a-InGaZnO4 cooled at a rate of 270 × 10¹² K/s, O atom (neighbours Ga at 1.80 Å (which has 4 O), Zn at 1.93 Å (4 O), In at 2.25 Å (6 O)), melt-quench model no. 4, without defects, 1 eV smearing, energy calibration from the experimental ZnO peak position; r2SCAN with a full core hole (remark: such values missed their lab check; a learned potential made the glass); E_onset (O K-edge, σ = 0.25 Mb) 531.34 eV; center of gravity of the O K-edge absorption from 528 to 548 eV 538.61 eV; photon energy of the 1st of 3 absorption maxima at the oxygen K edge 533.0 eV; O K-edge NEXAFS peak energy (2nd peak out of 3) 537.6 eV; O K-edge XANES peak position (peak 3 of 3) 542.9 eV